Simulation summary

CdP2 [P63/mmc] | optB86b-vdW | energy of formation: 0.08 eV per atom